First-principles data

1. P on the Si sublattice at the (131) twin in C54 TiSi$_{2}$, 1.37 solute atoms per nm², axes named a < b < c: RPBE (remark: not checked against measurements) energy of segregation from the same kind of site in bulk TiSi$_{2}$ to the most stable site (negative if bound) -0.10 eV